Simulation summary

We ran PBE0-D3(BJ) on gaseous WF6(PMe3) and found that its shortest W–F bond distance between the central atom and a ligand is 1.858 angstrom, its largest W-F separation between central W and a ligand F is 1.887 angstrom, its coordination bond length W-P, central atom to ligand is 2.615 angstrom, its IAO atomic charge at the W center is 2.31 e and its q$_{Bader}$(W), central atom is 3.35 e.

When gaseous WF5(SH)⁻ (doublet, anion of: pentafluoro(sulfanyl)tungsten) is calculated with ωB97X-D3(BJ), the shortest centre–ligand W–F bond distance is 1.868 angstrom, the longest W–F distance from the central atom to a ligand is 1.938 angstrom, the internuclear separation R(W–S) is 2.384 angstrom, the min ∠F-W-F is 87 °, the largest fluorine–tungsten–fluorine bond angle is 180 ° and the smallest ∠(F–W–S) is 90 °.